| crystal | system | functional | remark | work function change on adsorption [eV] | highest harmonic wavenumber of the adsorbate [cm-1] |
|---|---|---|---|---|---|
| atomic F adsorbed on Al-terminated Al3Ti(110) precovered with 10.7 C per nm² | 1.4 nm² cell | rev-vdW-DF2 | the surface itself rearranges; the layer rearranges into a lower form than its reference; the layer has a lower arrangement that the search missed; may include a further rebuilding of the surface | -0.03 | 402 |